Calculated properties

Compound & Symmetry & Functional & Result \\
\hline
orthorhombic magnesium cadmium zinc selenide Mg2CdZn2Se5 & Imm2, orthorhombic & Boltzmann equation in r²SCAN+rVV10 & share of the lattice thermal conductivity that is tunnelling between modes at 300 K by the Boltzmann equation in r2SCAN 2.17 %; ratio of the lattice thermal conductivity in r2SCAN with dispersion forces at 300 K in the best direction to that in the worst 1.63; lattice thermal conductivity in r2SCAN with dispersion forces at 300 K in the worst direction 4.89 W/(m K); mean width of the phonons, as a share of their frequency, in r2SCAN with dispersion forces at 300 K 1.1 %; mean lattice thermal conductivity at 300 K by the Boltzmann equation in r2SCAN 6.47 W/(m K) \\
rhombohedral molybdenum oxide Mo2O3 & R-3c, rhombohedral & Boltzmann equation in r²SCAN & share of the lattice thermal conductivity that is tunnelling between modes at 300 K by the Boltzmann equation in r2SCAN 0.50 %; mean width of the phonons, as a share of their frequency, at 300 K by the Boltzmann equation in r2SCAN 0.47 % \\